At the r2SCAN ΔSCF on HSE06 geometries level, a Si atom (bonded to 1 O at 1.68 Å and 2 Si at 2.40 Å; 2.5 Å from the defect's centre; 1.3 Å into the Si from the interface) at a regular Si-Si bond with added H (charge -1; 1.2 Å into the Si from the interface) in a stack of nitrided SiO₂ film on the Si(001) substrate (remark: atoms' shifts narrowly missed their lab check; one small model of the interface; atoms move off their sites; the frozen core made Si's shifts 12% too large in test molecules) shows a core-level Si 2p binding-energy shift (relative to the mean line inside the Si without the defect) of 0.00 eV.